{"compound": "Au2RbAsS4", "space_group": "#23", "method": "PBEsol+D3", "calculated smallest valence-to-conduction band gap at the same k-point [eV]": 1.541}
{"compound": "MnSrF6", "space_group": "#166", "method": "r2SCAN+rVV10", "mean atomic volume [Å3/atom]": 12.1}
{"compound": "BiSrLi(100) surface", "space_group": "#62", "system": "8.1 Å slab", "method": "HSE06", "electron affinity (EA) [eV]": 3.19}
{"compound": "Co4MoNb", "space_group": "#166", "system": "neutral Co antisite on the Nb site (Co_{Nb}), cell size N_atoms = 36", "method": "HSE12s", "mean density of states in a window of roughly ±0.4 eV centred on EF [states/eV per atom]": 0.328, "spin polarisation near the Fermi level [%]": 9.56, "total spin moment per cell [μB]": 57.63, "max. atomic spin moment ms [μB]": 2.362}
{"compound": "PdCoRh2Sc4", "space_group": "#166", "method": "r2SCAN", "mean atomic volume [Å3/atom]": 16.5}
{"compound": "In4GaP4As", "space_group": "I-4m2", "system": "(100) surface, 6.2 Å film", "method": "r2SCAN", "ionization potential [eV]": 5.20}
{"compound": "Zr2Ni2GaSb", "space_group": "I-42d", "system": "(110) surface, 10.5 Å film", "method": "r2SCAN+rVV10", "vacuum work function [eV]": 3.98}
{"compound": "Al3NiCo2", "space_group": "#156", "method": "r2SCAN", "remark": "doubtful", "mean atomic volume [Å3/atom]": 12.5}
{"compound": "GaAu2Ba5", "space_group": "#140", "system": "neutral vacancy on the Ga sublattice (V_{Ga}), cell size N_atoms = 32", "method": "r2SCAN", "mean density of states in a window of roughly ±0.4 eV centred on EF [states/eV per atom]": 1.016}
{"compound": "Zr3GeSi", "space_group": "Cmmm", "method": "TPSS", "remark": "doubtful: it includes the strain energy of another functional's geometry", "formation enthalpy [eV atom⁻¹]": -0.93}
{"compound": "Sc2NiAl", "space_group": "P4/mmm", "method": "r2SCAN", "calculated energy gap [eV]": 0.00}
{"compound": "MoW3Pt4", "space_group": "Fmm2", "method": "r2SCAN", "mean atomic volume [Å3/atom]": 15.3}